Computed values

Mg2Pt3As in R-3m was studied in GGA-PBEsol, where its formation energy equals -0.62 eV/atom.
Within HSE, BaZn2AgGe in I4mm (remark: doubtful: it includes the strain energy of another functional's geometry) is found to have a formation energy of -0.30 eV/atom.
Within r²SCAN, VHfWC3 in P-3m1 is found to have a formation energy of -0.50 eV/atom.
Within DFT-LDA, hexagonal Ta4TiN5 in P-6m2 is found to have a formation energy of -1.63 eV/atom.